DFT results

NbVN2 (P3m1), +2% [1-100] uniaxial strain by PBE → volume 12.0 Å^3/atom
W2SeTe3, sheet, uniaxially strained in-plane by +1.5%, normal to a shortest lattice vector by PBE (remark: doubtful) → CBM depth below vacuum 3.56 eV
Hf2Ni3Si4 (Cmce), +3% (001) biaxial strain by MACE-MPA-0 (machine-learned potential) → volume 14.1 Å^3/atom
BaSrZr2O6 (Pmm2) by PBEsol → CBM effective mass 0.50 m_0
rammelsbergite (nickel diarsenide), +2.4% [010] uniaxial strain by PBEsol → min. optical phonon freq. at Γ (imag. as negative) 116.0 cm-1
Ba2TiSnO6 (P4/mmm), +2% uniaxial strain along [100] by PBEsol → directional harmonic mean hole mass ⟨1/m_h*⟩⁻¹ 1.067 m_0, elastic strain energy 4.159 meV/atom, axial stress under uniaxial loading (tensile positive) 5.101 GPa
Rb2WCl6 (Fm-3m) by PBE → average DOS within approximately ±0.2 eV of the Fermi level 1.332 states/eV per atom
Li3Ni2VO6 (C2/m) by r2SCAN → maximum local spin moment 1.520 μB
KLiNb2O6 (R32) by PBEsol → ΔH_f -2.55 eV atom⁻¹
HfNbGe2Si2 (C2), +0.5% [010] uniaxial strain by PBE → a-axis lattice constant 5.046 angstrom, b 8.723 angstrom, c 5.122 angstrom, mass per unit volume 7.999 g/cm^3, mean nearest-neighbour (NN) spacing 2.643 angstrom, smallest first-neighbour distance of hafnium 2.681 angstrom
PdNi3 (R-3m) by LDA → theoretical energy gap 0.00 eV
CoNiSi4 (R-3m) by PBEsol → ΔH_f -0.56 eV atom⁻¹